{"formula": "rearranged form of bare β-Si3N4(0001)", "case": "one impact of a neutral 25 eV Ar atom, incident along the normal, aimed at a point 0.1 Å from the highest Si atom, on a line that passes 0.10 Å from Si 0.6 Å below the top and 1.66 Å from N at the top, slab at 0 K", "xc": "r²SCAN molecular dynamics", "remark": "one trajectory, not a mean", "total kinetic energy of the atoms remaining at the end of the 208 fs trajectory [eV]": 4.99, "ΔE_pot(t_end = 208 fs) [eV]": 6.85, "dissipated energy E_diss from damping that mimics the surrounding solid (end of run, 208 fs) [eV]": 11.19}
{"formula": "W(110) without adsorbates", "case": "one impact of a neutral 25 eV Kr atom, normal incidence, impact parameter 0.87 Å to a topmost W and 0.84 Å to a second W 2.1 Å below the top, T = 0 K", "xc": "r²SCAN molecular dynamics", "remark": "one trajectory, not a mean", "total kinetic energy of the atoms remaining at the end of the 383 fs trajectory [eV]": 3.50, "ΔE_pot(t_end = 383 fs) [eV]": 5.26, "dissipated energy E_diss from damping that mimics the surrounding solid (end of run, 383 fs) [eV]": 7.29}
{"formula": "p(2×2)-reconstructed Si(100) (initially bare, buckled dimers) after an uptake of 13.5 F atoms nm⁻²", "case": "one impact of a neutral 50 eV Ar atom, incident along the normal, on a line that passes 1.99 Å from F 0.9 Å above the top and 1.23 Å from F 0.2 Å below the top, slab at 0 K", "xc": "r²SCAN molecular dynamics", "remark": "one trajectory, not a mean", "total kinetic energy of the atoms remaining at the end of the 700 fs trajectory [eV]": 7.59, "ΔE_pot(t_end = 700 fs) [eV]": 13.84, "dissipated energy E_diss from damping that mimics the surrounding solid (end of run, 700 fs) [eV]": 27.54}
{"formula": "monoclinic-phase HfO2(-111) without adsorbates", "case": "one impact of a neutral 25 eV Ar atom, incidence at 30° to the normal, projectile path 0.55 Å from Hf 1.2 Å under the surface top and 1.68 Å from O 0.6 Å under the surface top, 0 K slab", "xc": "r²SCAN molecular dynamics", "remark": "one trajectory, not a mean", "total kinetic energy of the atoms remaining at the end of the 154 fs trajectory [eV]": 4.71, "ΔE_pot(t_end = 154 fs) [eV]": 7.70, "dissipated energy E_diss from damping that mimics the surrounding solid (end of run, 154 fs) [eV]": 0.58}
{"formula": "MoS2 (monolayer)", "case": "one impact of a neutral 5 eV O atom, incident along the normal, aimed at a point 0.1 Å from the highest Mo atom, on a line that passes 1.77 Å from S at the top and 1.80 Å from S at the top, slab at 0 K", "xc": "r²SCAN molecular dynamics", "remark": "the total energy wasn't well conserved; one trajectory, not a mean", "total kinetic energy of the atoms remaining at the end of the 565 fs trajectory [eV]": 3.90, "ΔE_pot(t_end = 565 fs) [eV]": 0.54, "dissipated energy E_diss from damping that mimics the surrounding solid (end of run, 565 fs) [eV]": 1.12}